optB88-vdW//rev-vdW-DF2 gives the reaction HCl* → Cl* + H* on Al/Sc-terminated Al3Sc(111) precovered with 8.6 Cl per nm² (1.16 nm² cell) (remark: not checked against measurements) a reaction energy (each species adsorbed separately) of -1.40 eV.